Computed values

| compound | symmetry | case | method | remark | result | lab value |
|---|---|---|---|---|---|---|
| rhombohedral bismuth ferrite | No. 161 | - | PBE | not the ground state | density of states within about 0.2 eV of the Fermi energy 0.603 states/eV per atom; spin polarization ratio near the Fermi energy -56.80 %; maximum local spin moment 3.357 μB | ordered moment = 3.75 μB (R3c, for Fe) |
| HfWO$_4$ | No. 13 | - | MACE-MPA-0 (machine-learned potential) | doubtful: it relaxed to a cell whose proportions differ from the given one's by over 8% | bulk elastic modulus 172 GPa | - |
| TiLaNO$_2$ | No. 51 | - | r2SCAN | - | hole effective mass (harmonic mean over directions) 0.496 m_e | - |
| LaNi2Ge2 | I4/mmm | +1% uniaxial strain along [001] | PET-OMat-S (machine-learned potential) | - | lowest Γ-point phonon frequency excluding acoustic modes (imaginary reported as negative) 58.49 1/cm | - |